## Si(100)-(2×1), with one H on each dimer atom, reaction Si-H* + SiH3Cl → Si-SiH2Cl* + H2, 1.18 nm² cell
r2SCAN+rVV10 results
length of the new Si-Si bond in the product: 2.34 Å

## clean Si(001)-2x1, one C in the nearest non-bonded like site of the top layer, reaction SiH4(g) → SiH3* + H* (dissociative adsorption) at the two atoms of one dimer (bare Si and bare Si), lateral cell area of 2.36 nm²
r2SCAN+rVV10 results
d_Si-Si (new bond, final state): 2.33 angstrom
r(H-Si), bond formed, in the product geometry: 1.49 angstrom